crystal & system & functional & remark & result \\
\hline
fluorinated w-ZnO(10$\bar{1}$0), 11.9 F nm⁻² & C atom (bonded to 3 H and C) of intact adsorbed EtSH, areal coverage of 0.75 per square nanometer & HSE06 ΔSCF on r2SCAN+rVV10 geometries & its lab check passed, but had no case like this; the surface is metastable, as it has a lower form; a bond of the surface opens & E$_B$(C 1s) (adsorbate-free surface E$_{vac}$ = 0, calibrated to one experimental line) 291.53 eV \\
clean Co(0001) surface & C atom (in C2H5Zn; bonded to 2 H, C and Zn) of the adsorbed product of the step ZnEt2 → ZnEt* + Et*, areal coverage of 1.19 per square nanometer & PBEsol ΔSCF on r2SCAN+rVV10 geometries & its lab check passed, but had no case like this; the product may have lower forms; the hole is probably overscreened in this small cell & C 1s BE (vs. E$_F$, one-point calibration to experiment) 283.40 eV \\